First-principles data

Formula & Case & Theory & Remark & Result \\
\hline
amorphous Ga-Zn oxide (Ga:Zn = 1:2) & interstitial H (charge 0; as H on metal; nearest metals Zn at 1.7 Å, Ga at 1.9 Å, Ga at 2.7 Å, Zn at 2.9 Å and Ga at 2.9 Å) & r2SCAN meta-GGA & not checked against measurements; a learned potential made the glass; the structure isn't a minimum in HSE06; this form is never the stable one in HSE06 & RMS field spread σ$_B$ of the whole In, Ga and H EPR hyperfine pattern about its center of gravity 16.3 mT; square root of the second central moment of the full EPR spectrum due to In, Ga and H hyperfine interactions without the nucleus contributing most 4.6 mT; spin participation ratio (as a fraction of a cell of about 160 atoms) 0.037 \\
amorphous In-Zn-O with In:Zn = 2:1 & O vacancy (charge +1; the missing O was bonded to 2 In and 1 Zn; nearest metals Zn at 2.0 Å, In at 2.0 Å, In at 2.0 Å, In at 3.6 Å and Zn at 3.6 Å) & LAK on r2SCAN geometries & not checked against measurements; a learned potential made the glass; the structure isn't a minimum in HSE06; it may ionize in a larger cell; this form is never the stable one in HSE06 & RMS field spread σ$_B$ of the whole In, Ga and H EPR hyperfine pattern about its center of gravity 435.6 mT; square root of the second central moment of the full EPR spectrum due to In, Ga and H hyperfine interactions without the nucleus contributing most 15.8 mT; spin participation ratio (as a fraction of a cell of about 170 atoms) 0.037 \\
amorphous In-Ga-Zn-O (In:Ga:Zn = 3:1:1) & O vacancy holding one H (charge 0; as H on metal; the missing O was bonded to 3 In; nearest metals In at 1.9 Å, In at 2.1 Å, In at 2.5 Å, Zn at 2.6 Å and In at 3.6 Å) & HSE06 on r2SCAN geometries & not checked against measurements; a learned potential made the glass; this form is never the stable one in HSE06 & RMS field spread σ$_B$ of the whole In, Ga and H EPR hyperfine pattern about its center of gravity 330.4 mT; square root of the second central moment of the full EPR spectrum due to In, Ga and H hyperfine interactions without the nucleus contributing most 183.8 mT; spin participation ratio (as a fraction of a cell of about 170 atoms) 0.042 \\
amorphous In-Ga-O with In:Ga = 3:1 & O vacancy (charge +1; the missing O was bonded to 1 In and 2 Ga; nearest metals Ga at 1.7 Å, In at 2.1 Å, Ga at 2.4 Å, Ga at 2.7 Å and Ga at 3.5 Å) & HSE06 on r2SCAN geometries & not checked against measurements; a learned potential made the glass; this form is never the stable one in HSE06 & RMS field spread σ$_B$ of the whole In, Ga and H EPR hyperfine pattern about its center of gravity 146.8 mT; square root of the second central moment of the full EPR spectrum due to In, Ga and H hyperfine interactions without the nucleus contributing most 50.1 mT; spin participation ratio (as a fraction of a cell of about 180 atoms) 0.042 \\
amorphous In-Zn-O with In:Zn = 1:3 & interstitial H (charge 0; as H on metal; nearest metals Zn at 1.7 Å, Zn at 1.8 Å, Zn at 2.5 Å, Zn at 2.8 Å and Zn at 2.8 Å) & LAK on r2SCAN geometries & not checked against measurements; a learned potential made the glass; the structure isn't a minimum in HSE06; this form is never the stable one in HSE06 & RMS field spread σ$_B$ of the whole In, Ga and H EPR hyperfine pattern about its center of gravity 12.5 mT; square root of the second central moment of the full EPR spectrum due to In, Ga and H hyperfine interactions without the nucleus contributing most 4.1 mT; spin participation ratio (as a fraction of a cell of about 150 atoms) 0.077 \\
amorphous In-Ga-Zn-O (In:Ga:Zn = 10:1:1) & O vacancy (charge +1; the missing O was bonded to 3 In; nearest metals In at 1.7 Å, In at 2.1 Å, In at 2.7 Å, In at 3.0 Å and In at 3.5 Å) & r2SCAN meta-GGA & not checked against measurements; a learned potential made the glass; the structure isn't a minimum in HSE06; this form is never the stable one in HSE06 & RMS field spread σ$_B$ of the whole In, Ga and H EPR hyperfine pattern about its center of gravity 299.4 mT; square root of the second central moment of the full EPR spectrum due to In, Ga and H hyperfine interactions without the nucleus contributing most 35.0 mT; spin participation ratio (as a fraction of a cell of about 180 atoms) 0.049 \\
low-density a-InGaZnO$_4$ (ρ = 4.75 g/cm³) & O vacancy (charge +1; the missing O was bonded to 2 In and 1 Ga; nearest metals Ga at 1.8 Å, In at 2.1 Å, Zn at 3.3 Å, In at 3.5 Å and In at 3.7 Å) & LAK on r2SCAN geometries & not checked against measurements; a learned potential made the glass; this form is never the stable one in HSE06 & RMS field spread σ$_B$ of the whole In, Ga and H EPR hyperfine pattern about its center of gravity 135.0 mT; square root of the second central moment of the full EPR spectrum due to In, Ga and H hyperfine interactions without the nucleus contributing most 40.9 mT; spin participation ratio (as a fraction of a cell of about 170 atoms) 0.049 \\
am-Ga$_2$O$_3$ & O vacancy (charge +1; the missing O was bonded to 3 Ga; nearest metals Ga at 1.9 Å, Ga at 2.4 Å, Ga at 3.0 Å, Ga at 3.2 Å and Ga at 3.7 Å) & r2SCAN meta-GGA & not checked against measurements; a learned potential made the glass; this form is never the stable one in HSE06 & RMS field spread σ$_B$ of the whole In, Ga and H EPR hyperfine pattern about its center of gravity 156.3 mT; square root of the second central moment of the full EPR spectrum due to In, Ga and H hyperfine interactions without the nucleus contributing most 4.4 mT; spin participation ratio (as a fraction of a cell of about 180 atoms) 0.019 \\
amorphous In-Ga-Zn-O (In:Ga:Zn = 3:1:2) & O vacancy (charge +1; the missing O was bonded to 2 In and 1 Ga; nearest metals In at 1.9 Å, In at 2.1 Å, Ga at 2.3 Å, In at 3.3 Å and In at 3.7 Å) & LAK on r2SCAN geometries & not checked against measurements; a learned potential made the glass; it may ionize in a larger cell; this form is never the stable one in HSE06 & RMS field spread σ$_B$ of the whole In, Ga and H EPR hyperfine pattern about its center of gravity 192.0 mT; square root of the second central moment of the full EPR spectrum due to In, Ga and H hyperfine interactions without the nucleus contributing most 99.3 mT; spin participation ratio (as a fraction of a cell of about 170 atoms) 0.063 \\
amorphous In-Zn-O with In:Zn = 1:2 & O vacancy (charge +1; the missing O was bonded to 3 Zn; nearest metals Zn at 1.7 Å, Zn at 1.8 Å, Zn at 2.1 Å, Zn at 2.9 Å and Zn at 3.2 Å) & r2SCAN meta-GGA & not checked against measurements; a learned potential made the glass; it may ionize in a larger cell; this form is never the stable one in HSE06 & RMS field spread σ$_B$ of the whole In, Ga and H EPR hyperfine pattern about its center of gravity 16.0 mT; square root of the second central moment of the full EPR spectrum due to In, Ga and H hyperfine interactions without the nucleus contributing most 12.3 mT; spin participation ratio (as a fraction of a cell of about 160 atoms) 0.068 \\
amorphous In-Ga-Zn-O (In:Ga:Zn = 1:1:4) & O vacancy holding one H (charge 0; with one electron trapped on metals) & LAK on r2SCAN geometries & not checked against measurements; a learned potential made the glass; such forms are almost never the stable ones; some sites may ionize in a larger cell & total In, Ga and H hyperfine broadening of the ESR signal (1σ), average of 4 sites 100.0 mT; narrowest overall EPR linewidth (standard deviation) from In, Ga and H hyperfine interactions across 4 sites 5.4 mT; maximum standard deviation of the full EPR spectrum due to In, Ga and H hyperfine coupling among 4 sites 264.7 mT; 1σ spread among 4 sites in the standard deviation of the whole electron spin resonance pattern due to indium, gallium and hydrogen hyperfine splittings 114.1 mT \\
amorphous In-Ga-Zn-O (In:Ga:Zn = 2:1:1) & O vacancy (charge +1; the missing O was bonded to 2 In and 1 Ga; nearest metals In at 1.9 Å, Ga at 2.2 Å, In at 2.2 Å, Zn at 3.8 Å and In at 3.9 Å) & r2SCAN meta-GGA & not checked against measurements; a learned potential made the glass; this form is never the stable one in HSE06 & RMS field spread σ$_B$ of the whole In, Ga and H EPR hyperfine pattern about its center of gravity 364.2 mT; square root of the second central moment of the full EPR spectrum due to In, Ga and H hyperfine interactions without the nucleus contributing most 9.9 mT; spin participation ratio (as a fraction of a cell of about 170 atoms) 0.040 \\
amorphous In-Ga-Zn-O (In:Ga:Zn = 1:2:1) & O vacancy (charge +1; the missing O was bonded to 2 In, 1 Ga and 1 Zn; nearest metals Zn at 2.1 Å, In at 2.2 Å, In at 2.3 Å, Ga at 2.5 Å and In at 3.3 Å) & HSE06 on r2SCAN geometries & not checked against measurements; a learned potential made the glass; this form is never the stable one in HSE06 & RMS field spread σ$_B$ of the whole In, Ga and H EPR hyperfine pattern about its center of gravity 170.2 mT; square root of the second central moment of the full EPR spectrum due to In, Ga and H hyperfine interactions without the nucleus contributing most 33.6 mT; spin participation ratio (as a fraction of a cell of about 170 atoms) 0.061 \\
amorphous In-Ga-Zn-O (In:Ga:Zn = 4:2:3) & O vacancy (charge +1; the missing O was bonded to 4 In; nearest metals In at 2.2 Å, In at 2.3 Å, In at 2.4 Å, In at 2.5 Å and In at 3.2 Å) & HSE06 on r2SCAN geometries & not checked against measurements; a learned potential made the glass; it may ionize in a larger cell; this form is never the stable one in HSE06 & RMS field spread σ$_B$ of the whole In, Ga and H EPR hyperfine pattern about its center of gravity 173.4 mT; square root of the second central moment of the full EPR spectrum due to In, Ga and H hyperfine interactions without the nucleus contributing most 96.6 mT; spin participation ratio (as a fraction of a cell of about 170 atoms) 0.142 \\
amorphous Ga-Zn-O with Ga:Zn = 1:1 & O vacancy (charge +1; the missing O was bonded to 1 Ga and 2 Zn; nearest metals Ga at 1.6 Å, Zn at 1.9 Å, Zn at 1.9 Å, Zn at 3.4 Å and Zn at 3.5 Å) & LAK on r2SCAN geometries & not checked against measurements; a learned potential made the glass; this form is never the stable one in HSE06 & RMS field spread σ$_B$ of the whole In, Ga and H EPR hyperfine pattern about its center of gravity 26.0 mT; square root of the second central moment of the full EPR spectrum due to In, Ga and H hyperfine interactions without the nucleus contributing most 4.9 mT; spin participation ratio (as a fraction of a cell of about 160 atoms) 0.073 \\
amorphous In-Ga-O with In:Ga = 1:1 & O vacancy holding one H (charge 0; as H on metal; the missing O was bonded to 3 Ga; nearest metals Ga at 1.8 Å, In at 2.0 Å, Ga at 2.7 Å, Ga at 3.3 Å and Ga at 3.4 Å) & LAK on r2SCAN geometries & not checked against measurements; a learned potential made the glass; this form is never the stable one in HSE06 & RMS field spread σ$_B$ of the whole In, Ga and H EPR hyperfine pattern about its center of gravity 97.8 mT; square root of the second central moment of the full EPR spectrum due to In, Ga and H hyperfine interactions without the nucleus contributing most 61.4 mT; spin participation ratio (as a fraction of a cell of about 180 atoms) 0.044 \\
amorphous In-Ga-Zn-O (In:Ga:Zn = 4:1:1) & O vacancy (charge +1; the missing O was bonded to 3 In and 1 Zn; nearest metals In at 2.0 Å, In at 2.3 Å, Zn at 2.4 Å, In at 2.4 Å and Zn at 3.2 Å) & r2SCAN meta-GGA & not checked against measurements; a learned potential made the glass; it may ionize in a larger cell; this form is never the stable one in HSE06 & RMS field spread σ$_B$ of the whole In, Ga and H EPR hyperfine pattern about its center of gravity 274.1 mT; square root of the second central moment of the full EPR spectrum due to In, Ga and H hyperfine interactions without the nucleus contributing most 52.8 mT; spin participation ratio (as a fraction of a cell of about 170 atoms) 0.070 \\
amorphous In-Ga-Zn-O (In:Ga:Zn = 1:3:2) & O vacancy (charge +1; the missing O was bonded to 3 Ga; nearest metals Ga at 1.7 Å, Ga at 1.9 Å, Ga at 2.2 Å, Ga at 3.4 Å and Ga at 3.5 Å) & r2SCAN meta-GGA & not checked against measurements; a learned potential made the glass; this form is never the stable one in HSE06 & RMS field spread σ$_B$ of the whole In, Ga and H EPR hyperfine pattern about its center of gravity 60.5 mT; square root of the second central moment of the full EPR spectrum due to In, Ga and H hyperfine interactions without the nucleus contributing most 14.8 mT; spin participation ratio (as a fraction of a cell of about 170 atoms) 0.042 \\
amorphous In-Ga-Zn-O (In:Ga:Zn = 2:1:2) & O vacancy (charge +1; the missing O was bonded to 2 Ga and 1 Zn; nearest metals Ga at 1.7 Å, Zn at 2.0 Å, Ga at 2.3 Å, Zn at 3.0 Å and In at 3.1 Å) & LAK on r2SCAN geometries & not checked against measurements; a learned potential made the glass; it may ionize in a larger cell; this form is never the stable one in HSE06 & RMS field spread σ$_B$ of the whole In, Ga and H EPR hyperfine pattern about its center of gravity 92.3 mT; square root of the second central moment of the full EPR spectrum due to In, Ga and H hyperfine interactions without the nucleus contributing most 25.3 mT; spin participation ratio (as a fraction of a cell of about 160 atoms) 0.044 \\
amorphous Ga-Zn-O with Ga:Zn = 1:5 & O vacancy (charge +1; the missing O was bonded to 1 Ga and 2 Zn; nearest metals Zn at 1.7 Å, Zn at 1.8 Å, Ga at 2.5 Å, Zn at 2.7 Å and Zn at 2.8 Å) & LAK on r2SCAN geometries & not checked against measurements; a learned potential made the glass; this form is never the stable one in HSE06 & RMS field spread σ$_B$ of the whole In, Ga and H EPR hyperfine pattern about its center of gravity 0.6 mT; square root of the second central moment of the full EPR spectrum due to In, Ga and H hyperfine interactions without the nucleus contributing most 0.4 mT; spin participation ratio (as a fraction of a cell of about 150 atoms) 0.059 \\
amorphous Ga-Zn oxide (Ga:Zn = 5:1) & O vacancy holding one H (charge 0; as H on metal; the missing O was bonded to 2 Ga and 1 Zn; nearest metals Ga at 1.9 Å, Ga at 2.0 Å, Zn at 2.3 Å, Ga at 3.2 Å and Ga at 3.3 Å) & HSE06 on r2SCAN geometries & not checked against measurements; a learned potential made the glass; it may ionize in a larger cell; this form is never the stable one in HSE06 & RMS field spread σ$_B$ of the whole In, Ga and H EPR hyperfine pattern about its center of gravity 195.3 mT; square root of the second central moment of the full EPR spectrum due to In, Ga and H hyperfine interactions without the nucleus contributing most 2.5 mT; spin participation ratio (as a fraction of a cell of about 170 atoms) 0.016 \\
amorphous In-Ga-Zn-O (In:Ga:Zn = 5:1:6) & O vacancy holding two H (charge +1; as one H on metal and a hydroxyl; the missing O was bonded to 2 In and 1 Ga; nearest metals Ga at 1.9 Å, In at 2.4 Å, In at 2.5 Å, Zn at 3.2 Å and Zn at 3.7 Å) & r2SCAN meta-GGA & not checked against measurements; a learned potential made the glass; this form is never the stable one in HSE06 & RMS field spread σ$_B$ of the whole In, Ga and H EPR hyperfine pattern about its center of gravity 664.6 mT; square root of the second central moment of the full EPR spectrum due to In, Ga and H hyperfine interactions without the nucleus contributing most 16.4 mT; spin participation ratio (as a fraction of a cell of about 160 atoms) 0.026 \\
amorphous In-Zn-O with In:Zn = 1:1 & interstitial H (charge 0; as H on metal; nearest metals Zn at 1.8 Å, Zn at 1.8 Å, Zn at 2.9 Å, Zn at 3.1 Å and In at 3.6 Å) & HSE06 on r2SCAN geometries & not checked against measurements; a learned potential made the glass; this form is never the stable one in HSE06 & RMS field spread σ$_B$ of the whole In, Ga and H EPR hyperfine pattern about its center of gravity 17.2 mT; square root of the second central moment of the full EPR spectrum due to In, Ga and H hyperfine interactions without the nucleus contributing most 8.2 mT; spin participation ratio (as a fraction of a cell of about 160 atoms) 0.035 \\
amorphous In-Ga-O with In:Ga = 2:1 & O vacancy (charge +1; the missing O was bonded to 3 In and 1 Ga; nearest metals In at 1.9 Å, In at 2.1 Å, Ga at 2.2 Å, In at 2.7 Å and Ga at 3.3 Å) & r2SCAN meta-GGA & not checked against measurements; a learned potential made the glass; this form is never the stable one in HSE06 & RMS field spread σ$_B$ of the whole In, Ga and H EPR hyperfine pattern about its center of gravity 369.0 mT; square root of the second central moment of the full EPR spectrum due to In, Ga and H hyperfine interactions without the nucleus contributing most 86.8 mT; spin participation ratio (as a fraction of a cell of about 180 atoms) 0.046 \\
amorphous In-Ga-O with In:Ga = 1:2 & O vacancy (charge +1; the missing O was bonded to 1 In and 2 Ga; nearest metals Ga at 1.5 Å, Ga at 2.1 Å, In at 2.2 Å, Ga at 3.4 Å and Ga at 3.4 Å) & r2SCAN meta-GGA & not checked against measurements; a learned potential made the glass; this form is never the stable one in HSE06 & RMS field spread σ$_B$ of the whole In, Ga and H EPR hyperfine pattern about its center of gravity 166.1 mT; square root of the second central moment of the full EPR spectrum due to In, Ga and H hyperfine interactions without the nucleus contributing most 31.1 mT; spin participation ratio (as a fraction of a cell of about 180 atoms) 0.048 \\
amorphous In-Ga-Zn-O (In:Ga:Zn = 2:3:1) & O vacancy holding two H (charge +1; as H2; the missing O was bonded to 1 In, 2 Ga and 1 Zn; nearest metals Ga at 2.1 Å, Ga at 2.3 Å, In at 2.4 Å, Zn at 2.8 Å and Ga at 3.4 Å) & LAK on r2SCAN geometries & not checked against measurements; a learned potential made the glass; this form is never the stable one in HSE06 & RMS field spread σ$_B$ of the whole In, Ga and H EPR hyperfine pattern about its center of gravity 111.1 mT; square root of the second central moment of the full EPR spectrum due to In, Ga and H hyperfine interactions without the nucleus contributing most 42.1 mT; spin participation ratio (as a fraction of a cell of about 170 atoms) 0.032 \\
amorphous In-Ga-Zn-O (In:Ga:Zn = 1:1:2) & interstitial H (charge 0; as H on metal; nearest metals Zn at 1.7 Å, Zn at 2.3 Å, In at 2.7 Å, Ga at 2.7 Å and Zn at 3.0 Å) & HSE06 on r2SCAN geometries & not checked against measurements; a learned potential made the glass; this form is never the stable one in HSE06 & RMS field spread σ$_B$ of the whole In, Ga and H EPR hyperfine pattern about its center of gravity 21.0 mT; square root of the second central moment of the full EPR spectrum due to In, Ga and H hyperfine interactions without the nucleus contributing most 9.2 mT; spin participation ratio (as a fraction of a cell of about 160 atoms) 0.028 \\
amorphous In-Ga-Zn oxide (In:Ga:Zn = 1:3:6) & O vacancy holding one H (charge 0; as H on metal; the missing O was bonded to 1 In, 1 Ga and 2 Zn; nearest metals Zn at 1.7 Å, Zn at 1.9 Å, Ga at 2.2 Å, In at 2.3 Å and Zn at 2.8 Å) & HSE06 on r2SCAN geometries & not checked against measurements; a learned potential made the glass; it may ionize in a larger cell; this form is never the stable one in HSE06 & RMS field spread σ$_B$ of the whole In, Ga and H EPR hyperfine pattern about its center of gravity 22.1 mT; square root of the second central moment of the full EPR spectrum due to In, Ga and H hyperfine interactions without the nucleus contributing most 10.8 mT; spin participation ratio (as a fraction of a cell of about 150 atoms) 0.065 \\
amorphous In-Ga-Zn-O (In:Ga:Zn = 2:1:3) & O vacancy (charge +1; the missing O was bonded to 1 In and 2 Zn; nearest metals Zn at 1.5 Å, In at 2.0 Å, Zn at 2.6 Å, Zn at 3.3 Å and Zn at 3.4 Å) & HSE06 on r2SCAN geometries & not checked against measurements; a learned potential made the glass; it may ionize in a larger cell; this form is never the stable one in HSE06 & RMS field spread σ$_B$ of the whole In, Ga and H EPR hyperfine pattern about its center of gravity 237.3 mT; square root of the second central moment of the full EPR spectrum due to In, Ga and H hyperfine interactions without the nucleus contributing most 15.8 mT; spin participation ratio (as a fraction of a cell of about 160 atoms) 0.045 \\
amorphous Ga-Zn oxide (Ga:Zn = 2:1) & O vacancy (charge +1; the missing O was bonded to 3 Ga; nearest metals Ga at 1.6 Å, Ga at 1.9 Å, Ga at 2.1 Å, Zn at 3.2 Å and Ga at 3.2 Å) & LAK on r2SCAN geometries & not checked against measurements; a learned potential made the glass; this form is never the stable one in HSE06 & RMS field spread σ$_B$ of the whole In, Ga and H EPR hyperfine pattern about its center of gravity 77.6 mT; square root of the second central moment of the full EPR spectrum due to In, Ga and H hyperfine interactions without the nucleus contributing most 53.5 mT; spin participation ratio (as a fraction of a cell of about 170 atoms) 0.045 \\